{"formula": "Mn2GaAl2Ge", "sg": "P4mm", "xc": "PW91", "average DOS within approximately ±0.2 eV of the Fermi level [states/eV per atom]": 0.308, "DOS spin polarization near EF [%]": -11.44, "largest local spin magnetic moment μ_spin [μB]": 2.273}
{"formula": "BaSrHfPbO6", "sg": "Pmm2", "xc": "PBE", "lowest optical-branch frequency at the BZ center (negative for an imaginary mode) [cm⁻¹]": -116.3, "ε∞ (isotropic average)": 5.135, "static refractive index n(0) averaged over directions": 2.266}